DFT results

Cd2Mg2Sr (I4/mmm, tetragonal) by r2SCAN+rVV10 → density ρ 4.46 g cm⁻³, E_compound − E_competing phases 17 meV per atom, E_coh 1.86 eV per atom, N(EF) 0.54 per eV per atom
Ge2TeSe (R3m) by r2SCAN+rVV10 → density ρ 5.81 g cm⁻³, E_compound − E_competing phases 57 meV per atom, E_coh 3.42 eV per atom
Li6O2(O2) (C2/m) by r²SCAN → density ρ 2.11 g cm⁻³, E_compound − E_competing phases 21 meV per atom, E_coh 3.86 eV per atom
Sn4O9P2 (I-4, tetragonal) by r2SCAN+rVV10 → density ρ 4.69 g cm⁻³, E_compound − E_competing phases 78 meV per atom, E_coh 4.99 eV per atom